Simulation summary

Within DFT (r2SCAN), Fe substituting for Mn in Mn4Al13Si4 (I-4m2) (1 in 8) (remark: doubtful: the cells may be in different spin or electronic states, so their differences needn't come from the stated change) is found to have a cell length a of 7.594 Å, a lattice constant c of 10.74 Å and a per-atom volume change ΔV/V_0 of 0.428 %. CoAl3 (#194) was studied in DFT (r2SCAN), where its cell length a equals 4.116 Å and its lattice constant c equals 7.500 Å. Within DFT (r2SCAN), Ge at the Ga position (Ge_Ga) (site 2 of 3) in Y2Pt3PdGa4 (#21) (1 in every 12 substituted) is found to have a cell length a of 5.854 Å, a unit-cell edge length b of 5.880 Å, a lattice constant c of 10.63 Å, an average distance from the dopant site to its 4 nearest neighbors of 2.522 Å and a per-atom volume change ΔV/V_0 of 0.036 %. Cd at the Ag position (Cd_Ag) in delafossite silver aluminium oxide (#166) (1 in every 7 substituted) was studied in DFT (r2SCAN), where its cell length a equals 2.881 Å, its lattice constant c equals 18.59 Å, its average distance from the dopant site to its 2 nearest neighbors equals 2.205 Å and its per-atom volume change ΔV/V_0 equals 1.115 %. ScCu3Ga2 (#194) was studied in DFT (r2SCAN), where its cell length a equals 4.136 Å and its lattice constant c equals 11.68 Å. Within DFT (r2SCAN), In at the Si position (In_Si) (13-fold site) in Zr5Si4 (#193) (1 in every 16 substituted) is found to have a cell length a of 8.256 Å, a lattice constant c of 5.676 Å, an average distance from the dopant site to its 13 nearest neighbors of 3.120 Å and a per-atom volume change ΔV/V_0 of 1.410 %. Within DFT (r2SCAN), As at the S position (As_S) in La3SO3 (#148) (1 in every 4 substituted) is found to have a cell length a of 7.026 Å, a lattice constant c of 21.02 Å, an average distance from the dopant site to its 6 nearest neighbors of 3.062 Å and a per-atom volume change ΔV/V_0 of 1.362 %. La2AuCu4Sn3 (#21) was studied in DFT (r2SCAN), where its cell length a equals 6.344 Å, its unit-cell edge length b equals 19.12 Å and its lattice constant c equals 10.35 Å. Within DFT (r2SCAN), IrGe2 (#225) is found to have a cell length a of 5.918 Å. Hg at the Bi position (Hg_Bi) in Bi2Si3O9 (#176) (1 in every 4 substituted) was studied in DFT (r2SCAN), where its cell length a equals 6.732 Å, its lattice constant c equals 9.746 Å, its average distance from the dopant site to its 3 nearest neighbors equals 2.295 Å and its per-atom volume change ΔV/V_0 equals -0.855 %. Within DFT (r2SCAN), Na at the Si position (Na_Si) in C40 tantalum disilicide (5.56% Na substitution) is found to have a cell length a of 4.804 Å, a lattice constant c of 6.623 Å, an average distance from the dopant site to its 14 nearest neighbors of 2.884 Å and a per-atom volume change ΔV/V_0 of 2.094 %. Sb at the Bi position (Sb_Bi) in FeBi2O6 (#136) (1 in every 8 substituted) was studied in DFT-PBEsol, where its cell length a equals 4.863 Å, its lattice constant c equals 9.699 Å, its average distance from the dopant site to its 6 nearest neighbors equals 2.039 Å and its per-atom volume change ΔV/V_0 equals -0.749 %. Ba substituting for K in K2Sc2As2O (I4/mmm) (1 in 10) was studied in DFT (r2SCAN), where its cell length a equals 4.365 Å, its lattice constant c equals 16.91 Å, its average distance from the dopant site to its 14 nearest neighbors equals 3.610 Å and its per-atom volume change ΔV/V_0 equals 0.027 %. Within DFT (r2SCAN), Ag at the Pt position (Ag_Pt) (site 1 of 4) in La3YPt8 (#8) (1 in every 24 substituted) is found to have a cell length a of 9.558 Å, a unit-cell edge length b of 5.517 Å, a lattice constant c of 9.521 Å, an average distance from the dopant site to its 6 nearest neighbors of 2.741 Å and a per-atom volume change ΔV/V_0 of 0.469 %. Pb substituting for Ga (site 2 of 2) in Ga3AlAs2Sb2 (C2) (1 in 12) was studied in DFT (r2SCAN), where its cell length a equals 13.28 Å, its unit-cell edge length b equals 5.970 Å, its lattice constant c equals 5.961 Å, its average distance from the dopant site to its 4 nearest neighbors equals 2.839 Å and its per-atom volume change ΔV/V_0 equals 2.637 %. Ba at the Sr position (Ba_Sr) in SrY2Al9 (#166) (1 in every 4 substituted) was studied in DFT (r2SCAN), where its cell length a equals 5.664 Å, its lattice constant c equals 26.37 Å, its average distance from the dopant site to its 20 nearest neighbors equals 3.542 Å and its per-atom volume change ΔV/V_0 equals 0.594 %. Si at the P position (Si_P) (site 2 of 4) in InAl7P4As4 (#6) (1 in every 16 substituted) was studied in DFT (r2SCAN), where its cell length a equals 6.880 Å, its unit-cell edge length b equals 3.971 Å, its lattice constant c equals 13.12 Å, its average distance from the dopant site to its 4 nearest neighbors equals 2.424 Å and its per-atom volume change ΔV/V_0 equals 0.432 %. MgPd3Au12 (#123) was studied in DFT (r2SCAN), where its cell length a equals 4.074 Å and its lattice constant c equals 16.31 Å. Within DFT (r2SCAN), Zn at the Al position (Zn_Al) in Ba2Al (#139) (1 in every 9 substituted) is found to have a cell length a of 4.242 Å, a lattice constant c of 15.14 Å, an average distance from the dopant site to its 8 nearest neighbors of 3.525 Å and a per-atom volume change ΔV/V_0 of -0.215 %. Within DFT (r2SCAN), NiAu2In (#123) is found to have a cell length a of 4.052 Å and a lattice constant c of 4.002 Å. CsSbF4 (C2) was studied in DFT (r2SCAN), where its cell length a equals 8.091 Å, its unit-cell edge length b equals 4.978 Å and its lattice constant c equals 6.868 Å. Within DFT (r2SCAN), P substituting for Sb (5-fold site) in Sr2Ir4SnSb3 (C222) (1 in 9) is found to have a cell length a of 6.503 Å, a unit-cell edge length b of 6.271 Å, a lattice constant c of 10.61 Å, an average distance from the dopant site to its 5 nearest neighbors of 2.376 Å and a per-atom volume change ΔV/V_0 of -1.362 %. Nb4CuGaC2 (#187) was studied in DFT-PBEsol, where its cell length a equals 3.125 Å, its lattice constant c equals 13.17 Å, its ρ equals 7.890 g/cc, its mean nearest-neighbour (NN) spacing equals 2.313 Å and its smallest interatomic separation equals 2.156 Å. Within DFT-PBEsol, a slab cut parallel to the (010) plane of Ba3IrO6 (≈12-Å-thick layer, indices in the ordered crystal's lattice basis) (remark: not the ground state) is found to have a cell length a of 6.280 Å, a unit-cell edge length b of 10.37 Å, a mean nearest-neighbour (NN) spacing of 2.127 Å and a height difference Δz between the highest and lowest atoms of 11.16 Å.